GaAs (space group F-43m, cubic), Cd on Ga's site at the Ga core of the 30° Shockley partial, Burgers vector 1/6⟨112⟩, line along ⟨110⟩, glide plane (111), core structure: glide set, with its core atoms paired along the line, one defect per 16.0 Å of line by DFT (r2SCAN) -> distance from Cd to its nearest atom (in the bulk, charge -1) 2.58 Å, Löwdin charge of Cd (in the bulk, charge -1) 1.29 e